First-principles data

- cubic GaNiHfLi (space group F-43m): r²SCAN shifted to the HSE06 gap direct absorption at 589 nm 72 per μm, efficiency of an ideal solar cell 0.5 μm thick by direct absorption 16.6 %
- cubic MnY2Te4 (space group Fd-3m): r²SCAN+rVV10 shifted to the HSE06 gap direct absorption at 589 nm 0.48 per μm, efficiency of an ideal solar cell 0.5 μm thick by direct absorption 12.2 %